When Tc substituting for Ti (TcTi) in antiferrodistortive strontium titanate (charge +2, spin 1/2, about C1 symmetry, nucleus: Tc with 6 O at 1.82 to 1.98 Å, part of the defect and with the most spin) is calculated with PBEsol on HSE06 geometries (remark: transition-metal guests' couplings missed their lab check; some of the distortion may be the host's own; the orbital term is left out, and may be large), the axial ⁹⁹Tc hyperfine coupling b (A∥ = a + 2b) is -113 MHz.